First-principles data

We ran r2SCAN+rVV10 on C30H22Co2N4O10 [P-1] and found that its formation energy per atom is -0.32 eV per atom.
When CoIrGa2 [Fm-3m, No. 225] is calculated with r2SCAN, the CIELAB lightness L* is 79, the a* is 2, the b* value is 7 and the chroma C* is 8.
We ran r2SCAN+rVV10 on CaPb2SnSe4 [P2/m, No. 10] and found that its b-axis hole mass m_h,b is 0.090 m0, its hole effective mass m_h* at 14° from the (100) normal is 0.097 m0 and its effective hole mass along a direction tilted 14° from the c axis is 0.10 m0.
When Na2CuPt2O6 [C2/m] is calculated with HSE06, the theoretical smallest direct band-gap energy E_g,dir is 3.43 eV and the theoretical E_g (with SOC) is 3.43 eV.
When Ca3Pd4P4 [Pmmm, No. 47] is calculated with r2SCAN, the mean Bader basin volume V_Bader of Ca is 13.1 Å3, the mean Bader basin volume V_Bader of Pd is 20.1 Å3 and the mean Bader basin volume V_Bader of P is 20.3 Å3.
We ran r2SCAN on Ti2Ni9In [P4/mmm, No. 123] and found that its V/N is 11.8 Å³/atom.
When Sc3SiSe2 [C2/c, No. 15] is calculated with r2SCAN, the stiffness matrix element C11 is 151 GPa, the stiffness matrix element C12 is 42.5 GPa, the stiffness matrix element C13 is 53.2 GPa, the stiffness matrix element C22 is 161 GPa, the stiffness matrix element C23 is 54.8 GPa and the stiffness matrix element C33 is 144 GPa.
We ran r2SCAN on Li3MnPtO6 [C2, No. 5] and found that its Mn–O nearest-neighbor distance is 1.88 Å, its Pt–O nearest-neighbor distance is 1.97 Å and its Li–O nearest-neighbor distance is 2.00 Å.
When CuMg14AlO16 [P4/mmm] is calculated with r2SCAN, the hydrostatic pressure coefficient of the energy gap is 25.7 meV/GPa, the theoretical band-gap deformation potential dE_g/d ln V is -4.28 eV and the bulk modulus under hydrostatic loading is 167 GPa.
When ordered NaBr0.5Cl0.5O3 [P21, No. 4] is calculated with r2SCAN shifted to the HSE06 gap, the index of refraction at 589 nm for light polarized 45° from the c-axis is 1.68, the refractive index n_b at 589 nm is 1.69 and the refractive index n at 44° from [100] (λ = 589 nm) is 1.70.
We ran r2SCAN on the Mössbauer hyperfine parameters of 237Np in In2NpO6 [P42/mnm, No. 136] and found that its isomer shift at Np nuclei (NpAl2 standard) is -61 mm/s.
We ran r2SCAN on LiYF4 (lithium yttrium tetrafluoride) [I41/a, No. 88] and found that its Li–F nearest-neighbor distance is 1.89 Å and its Y–F nearest-neighbor distance is 2.25 Å.
We ran r2SCAN on TcO(SO4) [C2/c, No. 15] and found that its conduction-band effective mass along a is 1.2 m0.
When ordered Rb1.5Na0.5WO4 [P-3m1, No. 164] is calculated with r2SCAN, the m_e* is 0.64 m0.
When La4NbN5 [I4] is calculated with r2SCAN, the free-carrier plasma energy without interband screening is 3.34 eV, the minimum unscreened plasma energy over polarizations is 3.04 eV, the lowest plasmon excitation energy is 12.54 eV, the solar absorptivity of the opaque material is 65 %, the T_lum (film thickness 10 nm) is 76 % and the hyperbolic window width is 0.00 eV.
In experiments on Cs2U4O12 (phase not stated), the formation enthalpy is -5571.8 kJ/mol (298.15 K). When CsU2O6 [P-1, No. 2] is calculated with r2SCAN+U, the formation energy per atom is -3.19 eV per atom.
When LaMg3Co8 [R3m] is calculated with r2SCAN, the density of states at the Fermi level is 0.80 per eV per atom.
We ran r2SCAN on AgSO3 (silver dithionate) [P21/c, No. 14] and found that its formation energy per atom is -0.96 eV per atom.
We ran r2SCAN+U on CuCrF5 [C2/c, No. 15] and found that its electron DOS mass m_de is 2.7 m0, its N_c at room temperature is 1.1e+20 per cm³, its spacing of the two lowest conduction bands in the spin channel of the CBM is 0.26 eV, its hole effective mass is 4.5 m0, its effective hole mass for density of states calculations is 6.6 m0 and its N_V (300 K) is 4.3e+20 per cm³.
When ordered Ba0.5Sr0.5Ni [Amm2, No. 38] is calculated with r2SCAN, the n(Ba 5p) per atom summed over filled states is 6.0, the mean energy of the filled barium 5p states measured from the Fermi level is -13.93 eV, the n(Ni 3d) per atom summed over filled states is 9.1 and the mean energy of the filled nickel 3d states measured from the Fermi level is -1.57 eV.
When SrAg2Ga [Pnma, No. 62] is calculated with r2SCAN, the Sr-4d N(E_F) per eV per Sr atom is 0.37, the Ag-4d N(E_F) per eV per Ag atom is 0.046, the Ga-4s N(E_F) per eV per Ga atom is 0.024 and the Ga-4p N(E_F) per eV per Ga atom is 0.58.
When Mn3Ni9Ga4 [P4/mmm, No. 123] is calculated with r2SCAN, the Ni–Ni nearest-neighbor distance is 2.46 Å, the Ni–Ga nearest-neighbor distance is 2.49 Å and the Mn–Ni nearest-neighbor distance is 2.51 Å.
We ran r2SCAN on FeNiRh4 [Pmmm, No. 47] and found that its V_zz(Fe) is 1.31 ×10²¹ V/m², its Fe-site field-gradient asymmetry parameter is 0.85, its V_zz(Ni) is -1.94 ×10²¹ V/m², its Ni-site field-gradient asymmetry parameter is 0.13, its magnitude of the Ni quadrupole coupling constant is 7.61 MHz and its highest ν_NQR(Ni) is 3.82 MHz.
We ran r2SCAN on SrLa2Zn2Ga2 [R-3m, No. 166] and found that its interband ε_2 at 3 eV is 11 and its interband ε_2 at 5 eV is 5.2.
We ran r2SCAN+U on Ni3Fe(PO4)4 [Pm, No. 6] and found that its n(Ni 3d) per atom summed over filled states is 8.0, its mean energy of the filled nickel 3d states measured from the Fermi level is -3.27 eV, its n(Fe 3d) per atom summed over filled states is 5.6, its mean energy of the filled iron 3d states measured from the Fermi level is -5.97 eV, its n(P 3p) per atom summed over filled states is 1.0 and its mean energy of the filled phosphorus 3p states measured from the Fermi level is -5.33 eV.
When Pd3Se4 [R-3m, No. 166] is calculated with HSE06, the theoretical VBM–CBM gap is 0.00 eV.
When Sr2ZnPdO5 [Cmc21, No. 36] is calculated with r2SCAN, the theoretical a_V (lowest direct gap) is 0.82 eV and the bulk modulus under hydrostatic loading is 78.6 GPa.
We ran r2SCAN on MnCo6Al5 [Cmmm, No. 65] (remark: metallic, and in good metals electrons carry most of the heat) and found that its B/G is 1.56, its longitudinal sound velocity v_L is 7.08 km s⁻¹, its sound velocity v_T (shear mode) is 4.16 km s⁻¹, its average acoustic velocity is 4.61 km s⁻¹, its Debye temperature θ_D is 610 K and its minimum phonon thermal conductivity is 1.7 W/(m·K).
When Fr3V3O8 [P-3m1, No. 164] is calculated with r2SCAN+U, the E_hull is 45 meV atom⁻¹, the D_calc is 6.25 g/cm^3 and the formation enthalpy with spin-orbit coupling is -2.360 eV per atom.
When Ca2CrN3 [C2/c, No. 15] is calculated with r2SCAN, the mean Bader effective charge Q_B of Ca is 1.49 e, the mean Bader effective charge Q_B of Cr is 1.67 e and the mean Bader effective charge Q_B of N is -1.55 e.
We ran r2SCAN on TiTaNbMo [Imm2, No. 44] and found that its ρλ product along the least favorable axis is 12.8 ×10⁻¹⁶ Ω m².
When Y2CuP [Amm2, No. 38] is calculated with r2SCAN, the interband ε_2 at 0.5 eV is 29, the interband ε_2 at 0.75 eV is 18, the interband ε_2 at 1 eV is 14, the interband ε_2 at 1.25 eV is 11, the interband ε_2 at 1.5 eV is 14 and the interband ε_2 at 2 eV is 12.